Calculated properties

At the r²SCAN with spin–orbit coupling level, electrons in TeSe5 (C2) (remark: The undoped crystal's own electrons and holes change the coefficient by 10 μV/K or more up to 10¹⁸ per cm³ at 900 K, and the second set's often at heavier doping and lower temperature too. Those values hang on the gap, and on giving electrons and holes the same relaxation time. r2SCAN usually makes a gap too narrow. HSE06 gives these bands a gap of 1.28 eV) shows a thermopower at 900 K for a doping level of 1e+18 cm⁻³ of -363 μV K⁻¹, a thermopower at 900 K for a doping level of 1e+19 cm⁻³ of -382 μV K⁻¹, a thermopower at 900 K for a doping level of 1e+20 cm⁻³ of -222 μV K⁻¹ and a thermopower at 900 K for a doping level of 1e+21 cm⁻³ of -127 μV K⁻¹. At the r²SCAN with spin–orbit coupling level, holes in Ag2SnTe3 (Cmc21) (remark: The undoped crystal's own electrons and holes change the coefficient by 10 μV/K or more up to 10¹⁸ per cm³ at 300 K, up to 10¹⁹ at 600 K and up to 10²⁰ at 900 K, and the second set's often at heavier doping and lower temperature too. Those values, of which some even have their sign reversed, hang on the gap, and on giving electrons and holes the same relaxation time. r2SCAN usually makes a gap too narrow. HSE06 gives these bands a gap of 0.38 eV) shows a thermopower at 900 K for a doping level of 1e+18 cm⁻³ of -41 μV K⁻¹, a thermopower at 900 K for a doping level of 1e+19 cm⁻³ of 5 μV K⁻¹, a thermopower at 900 K for a doping level of 1e+20 cm⁻³ of 189 μV K⁻¹ and a thermopower at 900 K for a doping level of 1e+21 cm⁻³ of 95 μV K⁻¹.